| crystal | symmetry | functional | result |
|---|---|---|---|
| Eu2HoTaO6 | P21/c, monoclinic | DFT-r2SCAN | max. spin moment in a sphere (excl. Ho-4f moments) 6.68 μ_B; altermagnetic stabilisation energy, min E_other − min EAM -3.0 meV per magnetic atom |
| Ir3Zn4 | P63/m | DFT-r2SCAN | average Bader volume of Ir 17.3 Å^3; average Bader volume of Zn 11.3 Å^3 |